First-principles data

In-Ga-Zn oxide (amorphous, 1:1:4 metal atomic ratio), Zn atom (bonded to 4 O; 3.80 Å from the defect) at an O vacancy holding one H (charge -1; as H on metal; the missing O was bonded to 1 Ga and 2 Zn; nearest metals Ga at 1.9 Å, Zn at 2.0 Å, Zn at 2.5 Å, Zn at 3.5 Å and Zn at 3.6 Å) / r2SCAN meta-GGA (remark: not checked against measurements; a learned potential made the glass; metals trap two of the electrons, and in HSE06 such forms are almost never as stable as charge +1; includes a lasting rearrangement of the glass; without the cell's charged background, about 0.2 eV higher per unit of positive charge; with the core hole its sign may differ) / initial-state Zn 1s binding-energy shift (relative to its element's mean in the defect-free film) 0.24 eV / initial-state Zn 1s binding-energy shift (relative to the same atom without the defect) -0.02 eV
P63mc 4H-SiC with 2.08% Ge occupancy of the Si sublattice (1.0×10²¹ cm⁻³), periodic array of neutral dopants, site beside 4 C (hexagonal), at the undoped r2SCAN lattice, site symmetry 3m, no spin-orbit coupling / LAK on r²SCAN geometries (remark: not checked against measurements; another form is close in energy, and other methods may prefer it) / dopant scattering potential for electrons (rms matrix element times cell volume, between states 1.18 Å⁻¹ apart and 0.00 eV from the band edge) 10 eV Å³
a 5-atom Ni cluster on graphene, lowest form found, unreacted with the surface / DFT (PBEsol) (remark: the same calculation in r2SCAN+rVV10 missed its lab check) / binding energy per atom against isolated adatoms (positive if bound) 1.12 eV / energy to detach one atom as an isolated adatom 1.44 eV / energy per atom relative to the bulk metal 2.24 eV / binding energy per atom against free atoms (positive if bound) 3.21 eV / energy to split into adsorbed clusters of 3 and 2 atoms 3.03 eV
In-Ga-Zn oxide (amorphous, 5:1:3 metal atomic ratio), O atom (neighbours In at 2.09 Å (which has 6 O), In at 2.11 Å (6 O), In at 2.24 Å (6 O), In at 2.25 Å (6 O)), defect-free, quenched sample 1, 1 eV broadening, energy scale calibrated to ZnO's measured peak / r²SCAN with half a core hole (remark: such values missed their lab check; a learned potential made the glass) / onset of the O K-edge absorption (where the cross-section reaches 0.25 Mb) 531.42 eV / centroid of the O K-edge absorption (over 528 to 548 eV) 538.70 eV / peak energy of the O K-edge absorption (1st of 3 peaks) 533.2 eV / peak energy of the O K-edge absorption (2nd of 3 peaks) 537.9 eV / peak energy of the O K-edge absorption (3rd of 3 peaks) 541.5 eV
the reaction AlBrI* → AlBr* + I* on Al-terminated Al3Ta(110) / r²SCAN+rVV10//rev-vdW-DF2 (remark: this method puts whole depositions too far uphill; the surface itself rearranges) / reaction energy (each species adsorbed separately) 0.55 eV
the gas-phase reaction Si(NMe2)4 + NH3 → Si(NH2)(NMe2)3 + HNMe2 / transition-state theory on r²SCAN-D4//PBE0-D3(BJ) (remark: not checked against measurements; the barrier from the reactants' complex may be much higher) / log10 of the rate per molecule in s⁻¹ under 100 Pa of the co-reactant (200 °C) -13.9 / log10 of the rate per molecule in s⁻¹ under 100 Pa of the co-reactant (300 °C) -11.1 / log10 of the rate per molecule in s⁻¹ under 100 Pa of the co-reactant (400 °C) -9.1
bixbyite In2O3 (space group Ia-3), Cu on In's site, charge +1, spin 3/2, on the In site with 6 O at a mean 2.18 Å, about C1 symmetry, nucleus: O with 1 Cu at 2.01 Å and 3 In at 2.17 to 2.23 Å, 2.01 Å from the atom with the most spin, mean of 2 alike / r²SCAN on HSE06 geometries (remark: the ground state is unsure) / quadrupole coupling eQVzz/h of ¹⁷O -3.46 MHz / net spin on the atom (in its Voronoi cell) 0.181 electrons
gas-phase ion-pair formation e⁻ + AlMe(OH)2 → AlMe(OH)⁺ + OH⁻ + e⁻ / r²SCAN-D4//ωB97X-D3(BJ) (remark: not checked against measurements) / thermochemical threshold energy at 0 K 10.45 eV
4H-silicon carbide, pair made of substitutional boron on the silicon site and a carbon interstitial, 4H polytype, charge 0, spin 1/2, on the hexagonal site of Si, about Cs symmetry, nucleus: Si with 4 C at 1.86 to 1.89 Å, 2.65 Å from the atom with the most spin, mean of 2 alike / HSE06 hybrid DFT (remark: the isotropic part lacks core polarization) / isotropic ²⁹Si hyperfine coupling a -72.5 MHz / axial ²⁹Si hyperfine coupling b (A∥ = a + 2b) -3.44 MHz
bare p(2×2)-reconstructed Si$_{0.5}$Ge$_{0.5}$(100) surface with buckled dimers, one impact of a neutral 25 eV Ar atom, incident along the normal, on a line that passes 0.68 Å from Ge 4.4 Å below the top and 1.25 Å from Si 5.8 Å below the top, slab at 0 K, depths below the host's highest atom, negative above it / r²SCAN molecular dynamics (remark: one trajectory, not a mean) / kinetic energy of the slab (at 425.2 fs) 3.40 eV / kinetic energy of the slab (at 467.2 fs) 3.36 eV
clean GaAs(001) β2(2×4), reaction HCl(g) → Cl* + H* (dissociative adsorption) at the two atoms of one dimer (bare As and bare As), the dimer is a top one, 2.55 nm² cell / r²SCAN+rVV10 / zero-point correction to the adsorption energy before reaction 0.03 eV / zero-point correction to the reaction energy (from the separated reactants to the product) 0.04 eV
the reaction NHN* → NH* + N* on Ru(10-15) / RPBE//rev-vdW-DF2 (remark: not checked against measurements) / reaction energy (each species adsorbed separately) -1.35 eV
MoOBr$_3$* → MoBr$_3$* + O* on Mo(110) with 8.0 × 10¹⁴ O atoms/cm² present beforehand, 1.12 nm² cell / harmonic transition-state theory on RPBE//rev-vdW-DF2 (remark: the layer rearranges into a higher form than its reference, and a lower one may exist; the barrier may be far too high, as the top wasn't joined to the reactant; no saddle, as the path falls straight to the products; may be too fast, as any rise to the separated fragments isn't counted) / log10 of the forward rate constant in s⁻¹ (200 °C) 6.4 / log10 of the forward rate constant in s⁻¹ (300 °C) 7.4 / log10 of the forward rate constant in s⁻¹ (400 °C) 8.1
isolated system of one neutral boron atom and one neutral yttrium atom, lowest electronic state found, relative to the separate atoms / scalar-relativistic Hartree-Fock (remark: not checked against measurements) / interaction energy (1.5 Å apart) 5.367 eV / interaction energy (1.6 Å apart) 3.440 eV / interaction energy (1.8 Å apart) 0.467 eV / interaction energy (2 Å apart) -1.014 eV
CH$_2$CH adsorbate on the Ni/Si-terminated NiSi(111) facet / rev-vdW-DF2 (remark: this method missed its lab check) / formation energy (against CH4(g) and H2(g)) 0.85 eV
the gas-phase oxygen transfer Co(CO)3 + N2O → CoO(CO)3 + N2 / ωB97M-V//ωB97X-D3(BJ) (remark: this method missed its lab check on activation energies; spin-contaminated) / transition-state enthalpy at 298 K (relative to the separated reactants, doublet path, step 1 of 2) 56.5 kJ/mol
dimerized Si(100) (2×1) with a monolayer of H, one on each dimer atom, adsorbed product of the step Si-H* + Si(nPr)Cl3 → Si-Si(nPr)Cl2* + HCl, coverage 0.85 per nm² / r²SCAN on r²SCAN+rVV10 geometries (remark: the product may have lower forms) / shift of the vacuum level by the adsorbate (relative to the adsorbate-free surface) 0.08 eV
perovskite SrTiO3 with 2 interstitial H and 1 Sr vacancy in 8 formula units, lowest arrangement found, stress-free, space group Pm, pseudocubic axes a ≤ b ≤ c / DFT (PBEsol) (remark: the same calculation in r2SCAN+rVV10 missed its lab check; the cell is polar, so this may be a frozen ferroelectric's response; omits the quantum motion that keeps real SrTiO3 non-polar) / soft-mode frequency along a 60 cm-1 / soft-mode frequency along b 59 cm-1 / soft-mode frequency along c 93 cm-1 / soft-mode share of the ionic permittivity along a 0.16 / soft-mode share of the ionic permittivity along b 0.32 / soft-mode share of the ionic permittivity along c 0.14
gas-phase dissociative ionization e⁻ + IrMeF2 → IrF2 + CH3⁺ + 2 e⁻ / CCSD(T)//ωB97X-D3(BJ) (remark: not checked against measurements) / thermochemical threshold energy at 0 K 12.35 eV
CHC(C)O* dissociation into CCO* and CH* on Ir(211) / harmonic transition-state theory on rev-vdW-DF2 (remark: this method missed its lab check on barriers) / log10 of the forward rate constant in s⁻¹ (200 °C) 4.3 / log10 of the forward rate constant in s⁻¹ (300 °C) 5.9 / log10 of the forward rate constant in s⁻¹ (400 °C) 7.1 / log10 of the backward rate constant in s⁻¹ (300 °C, per site at unit coverages) 4.8
O/Pt(111) with 15.0 O atoms nm⁻² adsorbed on the originally clean surface, reaction H2O(g) → O(surface) + H2(g), 0.80 nm² cell / r²SCAN+rVV10 (remark: this method missed its lab check; a rebuilt layer, which a real surface needn't reach; r2SCAN+rVV10's magnetism here may be an artefact) / mean reaction energy (from zero up to this coverage) 1.58 eV
gaseous TiCp2Me, name: bis(cyclopentadienyl)(methyl)titanium / ωB97M-V without VV10//ωB97X-D3(BJ) (remark: not checked against measurements) / mean static electronic polarizability 21.9 Å³
HF-mediated Ga–P bond scission in the GaP model cluster Ga(OH)$_2$(H$_2$O)-PH$_2$ in water, no further explicit waters, etchant at 1 mol/L, a path on which the metal first binds the new group / ωB97M-V/SMD//B3LYP-D4 (remark: this method missed its lab check; includes the metal's uptake of water; the metal may hold too few waters) / Gibbs energy of the reactant complex relative to the separated reactants (25 °C) -11.8 kJ/mol / Gibbs energy of the first transition state relative to the separated reactants (Ga-F forms and H transfer, 25 °C) 18.0 kJ/mol / Gibbs energy of the first intermediate relative to the separated reactants (with the bond whole and a new group other than water on the metal, 25 °C) -39.0 kJ/mol / Gibbs energy of the second transition state relative to the separated reactants (2 H transfers, 25 °C) 41.9 kJ/mol / Gibbs energy of the second intermediate relative to the separated reactants (with the bond whole and a new group other than water on the metal, 25 °C) -21.8 kJ/mol / Gibbs energy of the third transition state relative to the separated reactants (Ga-P breaks, 25 °C) 2.5 kJ/mol
layered hexagonal AlN co-doped with 33.3 cat% Mg and 16.7 cat% V, held flat, stress-free, one quasi-random Al24Mg16V8N48 cell / DFT-LDA (remark: not checked against measurements) / lattice constant a 3.372 Å / lattice constant c 4.128 Å